DFT results

Within r2SCAN on HSE06 geometries, the platinum–selenium complex (Pt_Si–Se_Si) in c-elemental silicon (charge 0, spin 1, about C3v symmetry, nucleus: Se with 3 Si at 2.42 Å and 1 Pt at 2.50 Å, part of the defect, 2.5 Å from the atom with the most spin) (remark: the ground state is unsure; sensitive to the k-mesh; rough, as it's sensitive to the k-mesh; the isotropic part lacks core polarization; in a test radical the isotropic part was over 25% off the all-electron value) is found to have a ⁷⁷Se isotropic hyperfine constant a_iso of -22.7 MHz and a ⁷⁷Se anisotropic HFCC A_dip (A∥ = A_iso + 2A_dip) of -2.84 MHz.